one Re atom on free-standing monolayer 1H-WSe2 with one Se vacancy in the upper face (at the transition state for passing through) was studied in r2SCAN+rVV10, where its h above the central plane of the sheet equals -0.33 Å, its Bader charge on the Re atom equals 0.33 e, its site-projected moment of Re (Hirshfeld scheme) equals 0.01 μB, its total magnetic moment equals 1 μB, its closest Re–W distance equals 2.38 Å and its closest Re–Se distance equals 2.47 Å. Within r2SCAN+rVV10, Cd/1T-TiS$_2$ monolayer with one upper-face S monovacancy (one Cd atom, no substrate) (at the transition state for passing through) is found to have a h above the central plane of the sheet of 1.57 Å, a Bader charge on the Cd atom of 0.24 e, a site-projected moment of Cd (Hirshfeld scheme) of 0.00 μB, a total magnetic moment of 2 μB, a closest Cd–Ti distance of 3.04 Å and a sheet deformation energy of 2.44 eV.